Computed values

When Mo (Im-3m, No. 229) (stretched along [111], otherwise unconstrained) is calculated with r2SCAN meta-GGA, the separation of the neighboring molybdenum atoms pulled apart most under tensile loading to 12.5% strain is 3.070 Å, the separation of the neighboring molybdenum atoms pulled apart most under tensile loading to 15% strain is 3.139 Å, the separation of the neighboring molybdenum atoms pulled apart most under tensile loading to 17.5% strain is 3.207 Å and the separation of the neighboring molybdenum atoms pulled apart most under tensile loading to 20% strain is 3.275 Å.